When 2H-CuInO2 (P63/mmc) (at 300 K) is calculated with r²SCAN, the median free path of the heat carriers is 170 nm, the median vg (heat carriers) is 2.8 km/s and the median lifetime of heat-carrying phonons is 51 ps.

When KYbSiS4 (P21, No. 4) (T = 600 K) is calculated with r²SCAN, the median free path of the heat carriers is 12 nm, the median vg (heat carriers) is 2.1 km/s and the median lifetime of heat-carrying phonons is 4.6 ps.